Simulation summary

formula	symmetry	method	lowest optical phonon at the zone centre (negative if imaginary) [cm⁻¹]
Mn2Al	I4/mmm	PET-OMat-S (machine-learned potential)	314.2
Zn3SeTe2	Cc	Stillinger-Weber (force field)	69.74
Ni$_{3}$GeSi$_{2}$	#11	SevenNet-0 (machine-learned potential)	90.24
Y$_{2}$Cu$_{6}$Al	#164	PET-OMat-S (machine-learned potential)	97.40
CaCuPtGe$_{2}$	#119	PBEsol	33.34
Ti$_{3}$MoC$_{4}$	#166	MACE-MPA-0 (machine-learned potential)	100.9
Pt$_{2}$Pd$_{2}$Sn	#12	PBEsol	100.7
ordered Sr$_{0.5}$Ca$_{0.5}$AuSn	#164	PBEsol	36.31
Rb$_{2}$TeSe$_{2}$	#36	MACE-MPA-0+D3(BJ) (machine-learned potential)	40.60
MgZn$_{2}$Al$_{2}$	#139	PBEsol	111.0
IrNi$_{5}$Zn$_{4}$	#123	PBEsol	59.28
Pd4As	P-421c	PET-OMat-S (machine-learned potential)	56.99